First-principles data

Q: What does r²SCAN+rVV10 give for (010)-oriented β-Ga2O3 with a hydroxylated surface (5.8 terminal and 5.8 bridging OH/nm² before exchange) on which fluorine has displaced 5.8 OH/nm² (surface unit cell of 1.37 nm²)?
A: The highest occupied level of the slab's upper half (relative to vacuum) is -8.35 eV and the lowest unoccupied level of the slab's upper half (relative to vacuum) is -4.88 eV.

Task: estimate the r²SCAN+rVV10 result for Cl-adsorbed β-Si3N4(10-10) (1.5 atoms/nm² added to the pristine surface) (surface unit cell of 1.32 nm²) (remark: a rebuilt layer, which a real surface needn't reach).
Answer: highest occupied level of the slab's upper half (relative to vacuum) -6.19 eV and lowest unoccupied level of the slab's upper half (relative to vacuum) -5.12 eV

Task: estimate the HSE06//r²SCAN+rVV10 result for HF/a-HfO2 (coverage 0.8 nm⁻², clean starting surface) (surface unit cell of 1.20 nm²) (remark: one patch of a glass that a learned potential made).
Answer: highest occupied level of the slab's upper half (relative to vacuum) -7.71 eV and lowest unoccupied level of the slab's upper half (relative to vacuum) -2.24 eV

Q: What does r²SCAN+rVV10 give for initially bare InP(110), after adsorbing 5.4 F per nm² (1.47 nm² cell) (remark: a rebuilt layer, which a real surface needn't reach; this method missed its lab check on level shifts)?
A: The highest occupied level of the slab's upper half (relative to vacuum) is -5.92 eV and the lowest unoccupied level of the slab's upper half (relative to vacuum) is -4.44 eV.

Task: estimate the HSE06//r²SCAN+rVV10 result for the reconstructed hydroxylated (0001) surface of hexagonal La2O3, carrying OH groups, following adsorption of 6.7 HCl per nm² (surface unit cell of 1.20 nm²) (remark: a rebuilt layer, which a real surface needn't reach).
Answer: highest occupied level of the slab's upper half (relative to vacuum) -7.44 eV and lowest unoccupied level of the slab's upper half (relative to vacuum) -1.89 eV

Task: estimate the HSE06//r²SCAN+rVV10 result for AlN(10-10), with one NH2 on each top Al and one H on each top N, after replacing 2.2 NH2 per nm² by Cl (surface unit cell of 0.93 nm²).
Answer: highest occupied level of the slab's upper half (relative to vacuum) -6.60 eV and lowest unoccupied level of the slab's upper half (relative to vacuum) -1.38 eV

Task: estimate the r²SCAN+rVV10 result for GaN(0001), with OH on three in four of the top Ga atoms and H2O on the rest, after adsorbing 7.6 HCl per nm² (1.05 nm² cell) (remark: a rebuilt layer, which a real surface needn't reach; the polar slab has an unscreened field; the starting surface has a lower form).
Answer: highest occupied level of the slab's upper half (relative to vacuum) -7.66 eV and lowest unoccupied level of the slab's upper half (relative to vacuum) -4.35 eV

Q: What does HSE06//r²SCAN+rVV10 give for initially clean MgO(100) with 5.7 nm⁻² of O replaced, each by 2 Cl (surface unit cell of 1.41 nm²) (remark: a rebuilt layer, which a real surface needn't reach)?
A: The highest occupied level of the slab's upper half (relative to vacuum) is -7.93 eV and the lowest unoccupied level of the slab's upper half (relative to vacuum) is -2.23 eV.

Q: What does HSE06//r²SCAN+rVV10 give for Cl-passivated Si0.5Ge0.5(100)-2×1 (1 Cl/dimer atom) at an added O coverage of 1.6 atoms nm⁻² (surface unit cell of 1.23 nm²) (remark: a rebuilt layer, which a real surface needn't reach; one random arrangement of the alloy; r2SCAN+rVV10 missed its lab check on level shifts)?
A: The highest occupied level of the slab's upper half (relative to vacuum) is -6.65 eV and the lowest unoccupied level of the slab's upper half (relative to vacuum) is -4.78 eV.

Q: What does HSE06//r²SCAN+rVV10 give for HF adsorbed at 0.5 nm⁻² on hydroxylated bixbyite Y2O3(111) bearing 3.1 bridge-bonded OH per nm² (surface unit cell of 1.94 nm²)?
A: The highest occupied level of the slab's upper half (relative to vacuum) is -5.90 eV and the lowest unoccupied level of the slab's upper half (relative to vacuum) is -0.99 eV.

Task: estimate the r²SCAN+rVV10 result for HF/a-Al2O3 (coverage 9.9 nm⁻², clean starting surface) (surface unit cell of 1.11 nm²) (remark: a rebuilt layer, which a real surface needn't reach; one patch of a glass that a learned potential made; the slab may be too thin).
Answer: highest occupied level of the slab's upper half (relative to vacuum) -7.56 eV and lowest unoccupied level of the slab's upper half (relative to vacuum) -1.94 eV

Task: estimate the r²SCAN+rVV10 result for the surface formed by adsorbing 4.7 HF per nm² on fluorinated rutile SnO2(110) with terminal and bridging F coverages of 4.7 and 4.7 nm⁻², respectively (surface unit cell of 1.29 nm²) (remark: a rebuilt layer, which a real surface needn't reach; sensitive to the slab's thickness).
Answer: highest occupied level of the slab's upper half (relative to vacuum) -9.46 eV and lowest unoccupied level of the slab's upper half (relative to vacuum) -7.42 eV

Q: What does HSE06//r²SCAN+rVV10 give for a rearranged surface-fluorinated m-ZrO2(-111) slab bearing F, with HF adsorbed at an areal density of 6.0 nm⁻² (surface unit cell of 1.33 nm²) (remark: a rebuilt layer, which a real surface needn't reach)?
A: The highest occupied level of the slab's upper half (relative to vacuum) is -9.93 eV and the lowest unoccupied level of the slab's upper half (relative to vacuum) is -4.36 eV.

Task: estimate the r²SCAN+rVV10 result for fluorinated wurtzite ZnO(0001), with 5.6 bridging F per nm² (surface unit cell of 1.08 nm²) (remark: the polar slab has an unscreened field).
Answer: highest occupied level of the slab's upper half (relative to vacuum) -6.83 eV and lowest unoccupied level of the slab's upper half (relative to vacuum) -5.19 eV

Q: What does HSE06//r²SCAN+rVV10 give for OH-terminated α-cristobalite SiO2(101) (4.9 single silanols/nm²) (surface unit cell of 1.63 nm²)?
A: The highest occupied level of the slab's upper half (relative to vacuum) is -9.19 eV and the lowest unoccupied level of the slab's upper half (relative to vacuum) is -1.40 eV.

Q: What does HSE06//r²SCAN+rVV10 give for 4H-SiC(0001), with one OH on each top Si atom, after replacing 3.1 OH per nm² by Cl (0.98 nm² cell) (remark: on the hexagonally stacked one of this polytype's two terraces; r2SCAN+rVV10 missed its lab check on level shifts; the starting surface has a lower form)?
A: The highest occupied level of the slab's upper half (relative to vacuum) is -6.66 eV and the lowest unoccupied level of the slab's upper half (relative to vacuum) is -3.31 eV.